Zn5Au2Ca in Immm was studied in r²SCAN, where its near-Fermi-level density of states (DOS, window half-width ≈ 0.2 eV) equals 0.363 states/eV per atom.
A (10-10) film of FeB2 (about 10 Å thick, with Co for the outermost Fe) was studied in GGA-PBEsol, where its near-Fermi-level density of states (DOS, window half-width ≈ 0.2 eV) equals 0.478 states/eV per atom.
A freestanding sheet of SnNbHf2S8 in P2/m (2-layer) was studied in TM, where its near-Fermi-level density of states (DOS, window half-width ≈ 0.2 eV) equals 0.287 states/eV per atom.
InPdPtLa (11-20) in P-6m2 (slab thickness = 4.6 Å) was studied in optB88-vdW, where its near-Fermi-level density of states (DOS, window half-width ≈ 0.2 eV) equals 0.487 states/eV per atom.
Within r²SCAN, BiSc2Se (10-10) in R-3m (slab thickness = 3.4 Å) is found to have a near-Fermi-level density of states (DOS, window half-width ≈ 0.2 eV) of 1.127 states/eV per atom.
In2La4O (1 0 0) in I4/mmm (slab thickness = 12.2 Å) was studied in HSE, where its near-Fermi-level density of states (DOS, window half-width ≈ 0.2 eV) equals 0.636 states/eV per atom.
Within r²SCAN, Nb2ScSi2 (1 0 0) in P4/mbm (slab thickness = 17.1 Å) is found to have a near-Fermi-level density of states (DOS, window half-width ≈ 0.2 eV) of 0.633 states/eV per atom.
A (11-20) thin film of InNbS2 (thickness ≈ 8 Å, V substituted for the outermost Nb) was studied in r²SCAN, where its near-Fermi-level density of states (DOS, window half-width ≈ 0.2 eV) equals 0.360 states/eV per atom, its spin polarization near the Fermi level equals 48.90 % and its largest single-site spin moment (m_max) equals 1.620 μ_B.
Within GGA-PBEsol, a (010) thin film of AlNiPt2Co2 (roughly 7 angstroms thick, using the ordered phase's crystallographic axes, outermost aluminum atoms replaced by iron) is found to have a near-Fermi-level density of states (DOS, window half-width ≈ 0.2 eV) of 1.175 states/eV per atom, a spin polarization near the Fermi level of -63.65 % and a largest single-site spin moment (m_max) of 2.999 μ_B.
Within rVV10, NiMoB2 (0 1 0) in P2_1/m (slab thickness = 9.1 Å) is found to have a near-Fermi-level density of states (DOS, window half-width ≈ 0.2 eV) of 0.393 states/eV per atom.
TiNiSi-type PtTiGe (0 1 0) (slab thickness = 3.9 Å) was studied in r²SCAN, where its near-Fermi-level density of states (DOS, window half-width ≈ 0.2 eV) equals 0.915 states/eV per atom.
ordered Hf0.5Zr0.5AsS (1 0 0) in Imm2 (slab thickness = 7.1 Å) was studied in r²SCAN, where its near-Fermi-level density of states (DOS, window half-width ≈ 0.2 eV) equals 0.238 states/eV per atom.
Within BEEF-vdW, a (111) thin film of WFr2Br6 (roughly 12 angstroms thick, using the ordered phase's crystallographic axes, outermost bromine atoms replaced by iodine) is found to have a near-Fermi-level density of states (DOS, window half-width ≈ 0.2 eV) of 1.296 states/eV per atom.
A (11-20) thin film of BiSnNi (slab thickness of about 8 Å, surface indexed in the ordered cell) was studied in optPBE-vdW (remark: doubtful), where its near-Fermi-level density of states (DOS, window half-width ≈ 0.2 eV) equals 0.473 states/eV per atom.
Within GGA-PBEsol, Al2Co5Ti3 (1 1 0) in P4/mmm (slab thickness = 4.1 Å) is found to have a near-Fermi-level density of states (DOS, window half-width ≈ 0.2 eV) of 0.796 states/eV per atom and a largest single-site spin moment (m_max) of 0.000 μ_B.
The (110) surface of Ti4MoCo3 in P4/mmm (10.7 Å film) was studied in r²SCAN+rVV10, where its near-Fermi-level density of states (DOS, window half-width ≈ 0.2 eV) equals 0.760 states/eV per atom.
Within HSE, CrMo8 in I4/mmm is found to have a near-Fermi-level density of states (DOS, window half-width ≈ 0.2 eV) of 0.440 states/eV per atom.
Within DFT-LDA, Ga2Au2MgSr (10-10) in P-3m1 (slab thickness = 3.9 Å) (remark: doubtful) is found to have a near-Fermi-level density of states (DOS, window half-width ≈ 0.2 eV) of 0.559 states/eV per atom.
Within GGA-PBEsol, the (110) surface of Cr4Al in I4/m (4.5 Å film) (remark: doubtful) is found to have a near-Fermi-level density of states (DOS, window half-width ≈ 0.2 eV) of 0.858 states/eV per atom, a spin polarization near the Fermi level of -22.52 % and a largest single-site spin moment (m_max) of 1.161 μ_B.
Within GGA-PBEsol, the (100) surface of HfZrAg in I4mm (6.4 Å film) is found to have a near-Fermi-level density of states (DOS, window half-width ≈ 0.2 eV) of 1.264 states/eV per atom.
Within GGA-PBEsol, SnCoHf2 (1 0 0) in P2_1/m (slab thickness = 10.9 Å) is found to have a near-Fermi-level density of states (DOS, window half-width ≈ 0.2 eV) of 0.772 states/eV per atom.
AgBa2Si (11-20) in R3m (slab thickness = 9.1 Å) was studied in r²SCAN, where its near-Fermi-level density of states (DOS, window half-width ≈ 0.2 eV) equals 0.619 states/eV per atom.
NaCsSb (1 0 0) in I4/mmm (slab thickness = 5.5 Å) was studied in GGA-PBEsol, where its near-Fermi-level density of states (DOS, window half-width ≈ 0.2 eV) equals 0.633 states/eV per atom.
InCuY4 (0 1 0) in P2_1/m (slab thickness = 10.4 Å) was studied in r²SCAN+SOC, where its near-Fermi-level density of states (DOS, window half-width ≈ 0.2 eV) equals 1.081 states/eV per atom.
The (100) surface of Zr2TiGa2 in P4/mbm (10.5 Å film) was studied in HSE, where its near-Fermi-level density of states (DOS, window half-width ≈ 0.2 eV) equals 0.431 states/eV per atom, its spin polarization near the Fermi level equals 11.25 % and its largest single-site spin moment (m_max) equals 1.337 μ_B.
Within r²SCAN, TiZr2Mg (1 1 0) in P4/mmm (slab thickness = 6.4 Å) is found to have a near-Fermi-level density of states (DOS, window half-width ≈ 0.2 eV) of 1.456 states/eV per atom.
Within GGA-PBEsol, InZnCa in P-62m is found to have a near-Fermi-level density of states (DOS, window half-width ≈ 0.2 eV) of 0.574 states/eV per atom.
TiSc2As3 (1 1 0) in I4/mmm (slab thickness = 8.0 Å) was studied in HSE, where its near-Fermi-level density of states (DOS, window half-width ≈ 0.2 eV) equals 0.202 states/eV per atom.
Within AM05, a (0001) film of Cu3Sn (about 8 Å thick, with In for the outermost Sn) is found to have a near-Fermi-level density of states (DOS, window half-width ≈ 0.2 eV) of 0.428 states/eV per atom.
Within DFT-LDA, ordered In0.5Ga0.5Bi in I-42d is found to have a near-Fermi-level density of states (DOS, window half-width ≈ 0.2 eV) of 0.097 states/eV per atom.
Within r²SCAN, the (110) surface of MnRuIrGe in F-43m (4.2 Å film) (remark: doubtful) is found to have a near-Fermi-level density of states (DOS, window half-width ≈ 0.2 eV) of 0.847 states/eV per atom, a spin polarization near the Fermi level of 46.59 % and a largest single-site spin moment (m_max) of 4.098 μ_B.
The (010) surface of Co4Pt3Ni in Immm (9.3 Å film) was studied in r²SCAN, where its near-Fermi-level density of states (DOS, window half-width ≈ 0.2 eV) equals 0.858 states/eV per atom, its spin polarization near the Fermi level equals -70.02 % and its largest single-site spin moment (m_max) equals 2.181 μ_B.